r2SCAN on HSE06 geometries run on BN (No. 216), Si at the B position next to Si at the B position, charge +1, spin 1/2, about C2v symmetry, nucleus: N with 3 B at 1.57 Å and 1 Si at 1.73 Å, 1.73 Å from the atom with the most spin, mean of 2 alike (remark: in a test radical the isotropic part was over 25% off the all-electron value) finished: ¹⁴N Fermi contact hyperfine constant = 12.1 MHz, axial part b of the ¹⁴N hyperfine interaction (A∥ = a_iso + 2b) = 0.35 MHz
r2SCAN on HSE06 geometries run on AlN, Be at the Al position next to a N vacancy, charge -1, spin 1/2, about Cs symmetry, nucleus: N with 4 Al at 1.87 to 1.92 Å, 3.66 Å from the atom with the most spin, mean of 2 alike (remark: in a test radical the isotropic part was over 25% off the all-electron value) finished: ¹⁴N Fermi contact hyperfine constant = 4.48 MHz, axial part b of the ¹⁴N hyperfine interaction (A∥ = a_iso + 2b) = 0.62 MHz
DD-PBE0 on HSE06 geometries run on HfO2 (No. 29), F at the O position next to N at the O position, charge +1, spin 1/2, on the O site with 3 Hf at a mean 2.10 Å and the O site with 3 Hf at a mean 2.10 Å, about C1 symmetry, nucleus: N with 3 Hf at 2.10 to 2.20 Å, part of the defect and with the most spin (remark: the electron may be partly the host's own) finished: ¹⁴N Fermi contact hyperfine constant = 18.7 MHz, axial part b of the ¹⁴N hyperfine interaction (A∥ = a_iso + 2b) = 37.1 MHz, ¹⁴N nuclear quadrupole coupling constant = 5.90 MHz, Voronoi atomic spin population ρ = 0.836 electrons
DD-PBE0 on HSE06 geometries run on wurtzite GaN (P63mc), Cd on Ga's site next to Cd on Ga's site, charge -1, spin 1/2, about Cs symmetry, nucleus: N with 2 Ga at 1.89 Å and 2 Cd at 2.19 Å, with the most spin finished: ¹⁴N Fermi contact hyperfine constant = 19.0 MHz, axial part b of the ¹⁴N hyperfine interaction (A∥ = a_iso + 2b) = 27.0 MHz, ¹⁴N nuclear quadrupole coupling constant = 3.87 MHz, Voronoi atomic spin population ρ = 0.562 electrons
HSE06 run on N2OSi2 (No. 36), Sc at the Si position, charge +1, spin 1, about C1 symmetry, nucleus: N with 2 Si at 1.75 to 1.76 Å and 1 Sc at 2.17 Å, with the most spin finished: ¹⁴N Fermi contact hyperfine constant = 12.7 MHz, axial part b of the ¹⁴N hyperfine interaction (A∥ = a_iso + 2b) = 18.4 MHz, ¹⁴N nuclear quadrupole coupling constant = 4.89 MHz, quadrupolar asymmetry parameter ηQ = 0.46, Voronoi atomic spin population ρ = 0.805 electrons, atomic s spin population ρs (PAW sphere) = 0.019 electrons
r2SCAN on HSE06 geometries run on β-N4Si3, C at the Si position next to Hf at the Si position, charge +1, spin 1/2, about C1 symmetry, nucleus: N with 3 Si at 1.74 to 1.75 Å, 2.89 Å from the atom with the most spin (remark: in a test radical the isotropic part was over 25% off the all-electron value) finished: ¹⁴N Fermi contact hyperfine constant = 5.59 MHz, axial part b of the ¹⁴N hyperfine interaction (A∥ = a_iso + 2b) = 3.14 MHz
PBEsol on HSE06 geometries run on low quartz (O2Si), N at the O position next to Zr at the Si position, charge +2, spin 1/2, about C1 symmetry, nucleus: N with 1 O at 1.32 Å, 1 Si at 1.79 Å and 1 Zr at 2.17 Å, part of the defect and with the most spin finished: ¹⁴N Fermi contact hyperfine constant = 17.8 MHz, axial part b of the ¹⁴N hyperfine interaction (A∥ = a_iso + 2b) = 27.8 MHz, ¹⁴N nuclear quadrupole coupling constant = -5.25 MHz, Voronoi atomic spin population ρ = 0.549 electrons
PBEsol on HSE06 geometries run on ordered Hf0.5Zr0.5O2 (No. 7), N at the O position next to W at the Hf position, polar orthorhombic phase, Hf and Zr in alternate (001) planes, charge 0, spin 1/2, on the O site with 2 Hf and 1 Zr at a mean 2.11 Å, about C1 symmetry, nucleus: N with 1 W at 1.77 Å, 1 Hf at 2.26 Å and 1 Zr at 2.33 Å, part of the defect, 1.77 Å from the atom with the most spin finished: ¹⁴N Fermi contact hyperfine constant = -2.55 MHz, axial part b of the ¹⁴N hyperfine interaction (A∥ = a_iso + 2b) = 1.10 MHz, ¹⁴N nuclear quadrupole coupling constant = -1.88 MHz, Voronoi atomic spin population ρ = -0.025 electrons
PBEsol on HSE06 geometries run on bixbyite In2O3 (Ia-3), Mo on In's site next to N on O's site, charge +1, spin 1/2, on the In site with 6 O at a mean 2.19 Å, about C1 symmetry, nucleus: N with 1 Mo at 1.76 Å and 3 In at 2.25 to 2.46 Å, part of the defect, 1.76 Å from the atom with the most spin (remark: not a gapped ground state in this method) finished: ¹⁴N Fermi contact hyperfine constant = -1.21 MHz, axial part b of the ¹⁴N hyperfine interaction (A∥ = a_iso + 2b) = 1.20 MHz, ¹⁴N nuclear quadrupole coupling constant = -1.66 MHz, Voronoi atomic spin population ρ = -0.027 electrons
PBEsol on HSE06 geometries run on A-type La2O3, Hf at the La position next to N at the O position, charge +1, spin 1/2, on the O site with 6 La at a mean 2.73 Å, about C1 symmetry, nucleus: N with 1 Hf at 2.32 Å, 1 O at 2.63 Å and 5 La at 2.65 to 3.28 Å, part of the defect and with the most spin (remark: this charge is never the stable one) finished: ¹⁴N Fermi contact hyperfine constant = 16.0 MHz, axial part b of the ¹⁴N hyperfine interaction (A∥ = a_iso + 2b) = 31.9 MHz, ¹⁴N nuclear quadrupole coupling constant = 5.10 MHz, Voronoi atomic spin population ρ = 0.773 electrons
DD-PBE0 on HSE06 geometries run on diamond cubic Si (Fd-3m), N on Si's site next to S on Si's site, charge 0, spin 1/2, about C3v symmetry, nucleus: N with 3 Si at 1.83 Å, part of the defect, 4.48 Å from the atom with the most spin (remark: the cell is far too small for this state; sensitive to the k-mesh) finished: ¹⁴N Fermi contact hyperfine constant = 22.7 MHz, axial part b of the ¹⁴N hyperfine interaction (A∥ = a_iso + 2b) = 0.39 MHz, ¹⁴N nuclear quadrupole coupling constant = -3.30 MHz, Voronoi atomic spin population ρ = 0.016 electrons
HSE06 run on 3C-SiC (F-43m), N on C's site next to a vacancy of Si, 3C polytype, charge -1, spin 1, about C3v symmetry, nucleus: N with 3 Si at 1.77 Å, part of the defect, 3.43 Å from the atom with the most spin finished: ¹⁴N Fermi contact hyperfine constant = -1.60 MHz, axial part b of the ¹⁴N hyperfine interaction (A∥ = a_iso + 2b) = -0.03 MHz, ¹⁴N nuclear quadrupole coupling constant = -2.86 MHz, quadrupolar asymmetry parameter ηQ = 0.00, Voronoi atomic spin population ρ = 0.002 electrons, atomic s spin population ρs (PAW sphere) = -0.001 electrons
HSE06 run on MgO, N at the O position next to Ti at the Mg position, charge 0, spin 1/2, about C4v symmetry, nucleus: N with 1 Ti at 1.89 Å and 5 Mg at 2.12 to 2.16 Å, part of the defect, 1.89 Å from the atom with the most spin finished: ¹⁴N Fermi contact hyperfine constant = -3.48 MHz, axial part b of the ¹⁴N hyperfine interaction (A∥ = a_iso + 2b) = 0.61 MHz, ¹⁴N nuclear quadrupole coupling constant = -0.92 MHz, quadrupolar asymmetry parameter ηQ = 0.00, Voronoi atomic spin population ρ = -0.029 electrons, atomic s spin population ρs (PAW sphere) = -0.002 electrons
PBEsol on HSE06 geometries run on OZn, Li at the Zn position next to N at the O position, charge -1, spin 1/2, about C3v symmetry, nucleus: N with 3 Zn at 1.92 to 1.93 Å and 1 Li at 2.32 Å, part of the defect and with the most spin finished: ¹⁴N Fermi contact hyperfine constant = 21.3 MHz, axial part b of the ¹⁴N hyperfine interaction (A∥ = a_iso + 2b) = 33.4 MHz, ¹⁴N nuclear quadrupole coupling constant = 4.55 MHz, Voronoi atomic spin population ρ = 0.746 electrons